[GGA-PBE] RuAl₂ (I4/mmm, #139), -1% biaxial strain in the (001) plane: mean atomic volume = 14 Å³ per atom
[GGA-PBEsol] RbLi₆BiO₆ (R3̄m, #166): direction-averaged hole mass mh (harmonic mean) = 1.635 m₀